Simulation summary

FeRhPtAl in Pmmm, under 1.5 GPa; PBEsol; net magnetic moment μ 0.94 Bohr magnetons per atom
manganese telluride in Cmcm, uniaxially strained by -2.4% along [010]; PBEsol; net magnetic moment μ 0.00 Bohr magnetons per atom
HfMnAl in Amm2; PBE; net magnetic moment μ 0.00 Bohr magnetons per atom
MnCd$_{2}$Zn$_{3}$O$_{6}$ in P3m1; PBE; net magnetic moment μ 0.40 Bohr magnetons per atom